| compound | symmetry | case | method | remark | quadrupole coupling eQVzz/h of ⁶⁹Ga [MHz] | net spin on the atom (in its Voronoi cell) [electrons] |
|---|---|---|---|---|---|---|
| wurtzite GaN | P63mc | P_N–Fe_Ga, charge +1, spin 2, about C3v symmetry, nucleus: Ga with 4 N at 1.94 to 1.99 Å, 4.76 Å from the atom with the most spin | PBEsol on HSE06 geometries | may be spin-contaminated | 10.8 | 0.001 |
| monoclinic Ga2O3 | - | Zn_Ga–Zn_Ga, charge -1, spin 1/2, on the Ga site with 4 O at a mean 1.84 Å and the Ga site with 4 O at a mean 1.84 Å, about Cs symmetry, nucleus: Ga with 4 O at 1.83 to 1.87 Å, 3.55 Å from the atom with the most spin, mean of 2 alike | r2SCAN on HSE06 geometries | - | 14.4 | -0.001 |